{"formula": "non-crystalline In-Zn oxide of metal composition In:Zn = 1:3", "case": "O atom (bonded to 1 In and 3 Zn; to 1 In and 2 Zn without the defect; 3.77 Å from the defect) at interstitial H (charge -1; as a hydroxyl; nearest metals Zn at 2.4 Å, Zn at 2.4 Å, In at 2.5 Å, In at 2.6 Å and Zn at 3.4 Å)", "xc": "HSE06 on r2SCAN geometries", "remark": "such values missed their lab check; a learned potential made the glass; it may ionize in a larger cell; metals trap two of the electrons, and in HSE06 such forms are almost never as stable as charge +1", "¹⁷O quadrupole coupling C_Q (eQV_zz/h) [MHz]": -2.25}
{"formula": "reaction C2* → 2 C* on Ni-terminated δ-Ni2Si(100) (axes b < a < c)", "xc": "harmonic transition-state theory on RPBE//rev-vdW-DF2", "remark": "the surface itself rearranges", "log10 k_fwd (s⁻¹) at 200 °C": -10.6, "log10 k_fwd (s⁻¹) at 300 °C": -6.5, "log10 k_fwd (s⁻¹) at 400 °C": -3.5, "log10 of the reverse rate constant in s⁻¹ at 300 °C, per site at unit coverages": 4.4}
{"formula": "polar o-ZrO2 co-doped on the cation sublattice with Mg (3.12%) and Nb (6.25%)", "case": "stress-free, one quasi-random Zr29Nb2MgO64 cell", "xc": "HSE06", "mean static dielectric constant at fixed strain": 25.9, "static k value along the long a-axis at fixed strain": 21.5, "static dielectric constant along b at fixed strain": 28.2, "static dielectric tensor component ε33 at fixed strain, with 3 along the polar axis c": 27.9}
{"formula": "c-BN", "case": "Ni interstitial defect, charge +2, 2 unpaired electrons", "xc": "PBEsol", "distance between Ni and its 4 nearest B neighbours [Å]": 1.79, "distance between Ni and its 6 nearest N neighbours [Å]": 1.90}
{"formula": "Si27C18O45H54 model of porous organosilicate glass (SiCOH) with two methyls for every three silicon atoms", "case": "reaction Si-CH3 + HF → Si-F + CH4 of one molecule with one Si-CH3 bond, at the bond with the lowest transition state found", "xc": "PBE0-D3(BJ) on r2SCAN+rVV10 geometries", "remark": "barely checked against measurements; the glass is a bond-switching model; probably about 0.2 eV too low, to judge by coupled cluster on molecules", "activation energy relative to the molecule's lowest-energy state next to the bond [eV]": 1.88}
{"formula": "the gas-phase reaction YCl2(NiPr2) → YCl2 + NiPr2", "xc": "r2SCAN-D4//PBE0-D3(BJ)", "remark": "not checked against measurements", "bond dissociation enthalpy at 298 K [kJ/mol]": 360.7}
{"formula": "reaction AlCpCl2* → AlCl2* + (Cp)* on Al-terminated Al3Ti(110)", "xc": "RPBE//rev-vdW-DF2", "remark": "the saddle has no imaginary mode on a rigid slab", "activation energy from the adsorbed reactant [eV]": 0.53, "transition-state energy referenced to the vapor-phase reactant [eV]": -0.36}
{"formula": "4H-SiC", "case": "complex formed by the Si vacancy and N on the C site, 4H polytype, charge 0, spin 3/2, on the hexagonal site of C and the quasi-cubic site of Si, about Cs symmetry, nucleus: Si with 4 C at 1.84 to 1.89 Å, 1.84 Å from the atom with the most spin, mean of 3 alike", "xc": "HSE06", "remark": "a state with opposed spins is lower; not HSE06's ground state; the isotropic part lacks core polarization", "²⁹Si A-tensor principal component of least magnitude [MHz]": 10.7, "median-magnitude eigenvalue of A(²⁹Si) [MHz]": 10.9, "largest-magnitude principal component of A(²⁹Si) [MHz]": 11.2}